Crystal, Space group, Case, Theory, Remark, Result
Ar, "Pm-3n, cubic", pressure: 6 GPa, DFT-LDA, -, lowest optical phonon at the zone centre (negative if imaginary) 61.25 cm⁻¹
MgCdS₂, "R3m, rhombohedral", pressure: 6 GPa, PBEsol+D3(BJ), -, volume 21.2 Å³/atom
TiRhNiCu, "Pmmm, orthorhombic", same cell size and shape as HfRhNiCu, r²SCAN, -, density of states within about 0.2 eV of the Fermi level 0.369 states/eV per atom; mean Fermi velocity 2.463 10⁵ m/s; largest spin moment on one atom 0.000 μB
NaSnH, "P2₁/m, monoclinic", -, PET-MAD-S 1.6 (machine-learned potential), -, volume 21.5 Å³/atom
Sn3S4Se2, C2/m, -4.5% uniaxial strain along [010], rVV10, without LO-TO splitting, top optical phonon 307 cm-1
FeCu₄In, "F-43m, cubic", -, PET-OMat-S (machine-learned potential), not the ground state, energy of formation 0.18 eV/atom
MgZn₃Hg₂O₆, "Pm, monoclinic", -, r2SCAN+D3(BJ)-ATM, -, energy of formation -1.40 eV/atom
VAu3, R-3m, -, r²SCAN, -, net moment 0.88 μB/atom